[r²SCAN] orthorhombic ZnTi6N4 (001) (space group Cmcm): E_surf = 2.2 J m⁻²
[r²SCAN] orthorhombic Ba3Pd2 (100) (space group Pnnm) (remark: perhaps lowered by a distortion): E_surf = 0.5 J m⁻²
[r²SCAN] tetragonal ZnSeO4 (112) (space group I-4): E_surf = 0.5 J m⁻²
[r²SCAN] orthorhombic HfNiCu2 (012) (space group Pmmn), NM calculation: E_surf = 2.0 J m⁻²
[r²SCAN] tetragonal AgCu2SbSe4 (001) (space group I-42m): E_surf = 0.3 J m⁻²
[r²SCAN] orthorhombic ZrGe (111) (space group Cmcm): E_surf = 1.2 J m⁻²
[r²SCAN] monoclinic MnCo5Pt4 (100) (space group C2/m): E_surf = 2.0 J m⁻²
[r²SCAN] U4Zr5C9 (space group C2/m), (10-2) surface: E_surf = 1.9 J m⁻²
[r2SCAN+rVV10] monoclinic Al5As3S3 (101) (space group P2_1): E_surf = 0.8 J m⁻²
[r²SCAN] tetragonal Sr2ZrTiN4 (110) (space group P4mm): E_surf = 1.4 J m⁻²
[r²SCAN] Os2Ga5Si (space group Pc), (11-1) surface: E_surf = 1.1 J m⁻²
[r²SCAN] trigonal Ba3MgSi2O8 (11-20) (space group P-3m1): E_surf = 0.9 J m⁻²